Calculations on the Pd6Zn5 (107) surface (I4/mmm) with r2SCAN yield a work function of 4.45 eV.
With r2SCAN, we obtain for the O2Te (0001) surface (P-3m1) a work function of 5.95 eV.
Calculations on the BaCu4Te2 (111) surface (Cmmm) with PBEsol yield a work function of 3.39 eV.
Calculations on the (103) surface of ThSn2N (P4/nmm) with r2SCAN yield a work function of 3.40 eV.